Crystal; Space group; Method; Result
tetragonal TiNbGe; P4/nmm, #129; r2SCAN; formation energy from the elements -0.56 eV per atom
tetragonal MoMnAl2; P4mm, #99; r2SCAN; formation energy from the elements -0.14 eV per atom
tetragonal ordered CdSn0.5Si0.5As2; I-42m, #121; r2SCAN+rVV10; "bulk-to-shear modulus ratio 2.29; longitudinal sound velocity 4.30 km s⁻¹; S-wave velocity VS 2.26 km s⁻¹; Debye velocity 2.52 km s⁻¹; ΘD 254 K; minimal lattice thermal conductivity (k_min) 0.56 W/m-K"
orthorhombic Y12Ni5Ga; Immm, #71; r2SCAN; "real part of the dielectric function at 633 nm -2.3; Im(ε) at 633 nm 18"
triclinic ordered Sr2FeW0.5Mo0.5O6; P-1, #2; r2SCAN+U; "effective mass of electrons at an angle of 3° to the crystallographic a axis 0.61 mₑ; conduction-band effective mass 10° off the ac-plane normal 6.9 mₑ"
monoclinic NaH3Se2O6; P2_1/c, #14; r2SCAN shifted to the HSE06 gap; "direct-transition absorption onset at α = 1 × 10⁴ cm⁻¹ 5.96 eV; calculated onset energy in excess of the band gap Eg 0.16 eV; direct-transition absorption onset at α = 10 × 10⁴ cm⁻¹ 6.10 eV; α at 589 nm (direct transitions only) 0.00 per μm; ideal solar conversion efficiency of a 0.5 micron thick PV cell without phonon-assisted absorption 0.0 %"
monoclinic La3PdC; C2/m, #12; r2SCAN; "2p orbital population per C atom (occupied states) 3.1; occupied C 2p band centre relative to EF -1.83 eV"
trigonal InAlVF6; P312, #149; r2SCAN+SOC; "magnetic anisotropy constant K 0.040 MJ/m³; magnetic anisotropy energy (MAE) 0.035 meV per magnetic atom; total spin magnetisation (μ₀M_spin) 0.25 T"
tetragonal ZnBeS2; I-42d, #122; r2SCAN+SOC; "valence-band split-off energy 0.074 eV; VB spin splitting 1 meV; k-linear spin-splitting coefficient of the valence band 0.08 eV Å; spin splitting of the conduction band 0.00 meV"
RhBrCl2; C2/m; r2SCAN+rVV10 shifted to the HSE06 gap; "direct-transition absorption onset at α = 1 × 10⁴ cm⁻¹ 2.96 eV; calculated onset energy in excess of the band gap Eg 0.28 eV; direct-transition absorption onset at α = 10 × 10⁴ cm⁻¹ 3.08 eV; α at 589 nm (direct transitions only) 0.00 per μm; ideal solar conversion efficiency of a 0.5 micron thick PV cell without phonon-assisted absorption 4.7 %"
trigonal Hf8C3N3S2; P-3m1, #164; r2SCAN; DOS at the Fermi level 0.26 per eV per atom
orthorhombic FrCuPaS3; Cmcm, #63; r2SCAN+rVV10 shifted to the HSE06 gap; "refractive index n (λ → ∞) 2.26; high-frequency dielectric constant ε∞ 5.10; real refractive index (589 nm) 2.41; birefringence in the long-wavelength limit 0.209; birefringence value (Δn) at λ = 589 nm 0.314; direct-transition absorption onset at α = 1 × 10⁴ cm⁻¹ 2.27 eV"
CsY(SeO4)2; P-3; r2SCAN; calculated band gap 5.01 eV
tetragonal MgIr2Sn; P4/mmm, #123; r2SCAN; "shortest Ir–Sn distance 2.75 Å; shortest Mg–Ir distance 2.75 Å"
orthorhombic Nb6Cr5Al; Immm, #71; r2SCAN; DOS at the Fermi level 0.78 per eV per atom
hexagonal LaMgNi8B2; P6/mmm, #191; r2SCAN; "reflectivity at 450 nm 52 %; reflectivity at 550 nm 62 %; reflectivity at 633 nm 63 %; reflectivity at 650 nm 62 %"
orthorhombic KZnAuSe2; Cmme, #67; r2SCAN+rVV10; "4p orbital population per Se atom (occupied states) 5.0; normalized first moment of the occupied Se 4p projected density of states about the VBM -3.04 eV"
trigonal LiAgRhF6; P-31c, #163; r2SCAN; calculated band gap of the insulating spin channel 2.60 eV
monoclinic CuMnRhO6; C2/c, #15; r2SCAN; "average on-site plus induced spin moment μs per Cu 1.05 μB; average on-site plus induced spin moment μs per Mn 2.73 μB; average on-site plus induced spin moment μs per Rh 2.09 μB"
MoMn5Co6; Immm; r2SCAN+SOC; "magnetic anisotropy constant K 0.048 MJ/m³; magnetic anisotropy energy (MAE) 0.0039 meV per magnetic atom; total spin magnetisation (μ₀M_spin) 1.88 T"
HfPd6Ge; Cmmm; r2SCAN; "wavelength of the reflectance dip 550 nm; dip reflectance 56 %"
triclinic C16H14N4O2; P-1, #2; r2SCAN+rVV10; formation energy from the elements -0.06 eV per atom
orthorhombic Mn6Si5; Ibam, #72; r2SCAN; "mean Mn Bader volume 10.8 Å3; mean Si Bader volume 14.1 Å3"
monoclinic La2RhCu; P2_1/m, #11; r2SCAN; "La 5d partial density of states at the Fermi level per eV per La atom 0.94; La 4f partial density of states at the Fermi level per eV per La atom 0.083; Rh 4d partial density of states at the Fermi level per eV per Rh atom 0.22; Cu 3d partial density of states at the Fermi level per eV per Cu atom 0.063"